Calculated properties

When a V_Ca⁰ center (4-fold site) in BaCa2Au2 [#36] (30-atom cell, from the pure elements) is calculated with r²SCAN, the formation energy E_f is 1.31 eV. We ran HSE06 on the (100) surface of CaB2C2 [I4/mcm] (5.3 Å film) and found that its E_surf is 2.47 J m-2. When a V_Sc⁰ center (12-fold site) in Sc3Cu6Ga5 [#12] (28-atom cell) is calculated with SOGGA, the electronic DOS in a window of about ±0.4 eV centered on the Fermi energy is 0.486 states/eV per atom. When a Sc_In center in beta-indium monoselenide [#194] (1 in 16) is calculated with MS0 (remark: doubtful: it includes the strain energy of another functional's geometry), the substitution energy E_sub is -1.40 eV. We ran HSE06 on the (100) surface of ordered Mg0.5Cd0.25Zn0.25O [#121] (11.8 Å film) and found that its calculated min. direct gap is 1.046 eV. When the (11-20) surface of TiCo2P2 [#164] (5.4 Å film) is calculated with LDA, the electronic DOS in a window of about ±0.2 eV centered on the Fermi energy is 1.073 states/eV per atom. We ran LDA on Zr3MoSi2 [Pmc21] and found that its electronic DOS in a window of about ±0.4 eV centered on the Fermi energy is 0.705 states/eV per atom. When ordered Cs0.5Rb0.5MnBr3 [#187] is calculated with PBEsol (remark: not the ground state), the total magnetic moment per atom is 1.00 μ_B/atom.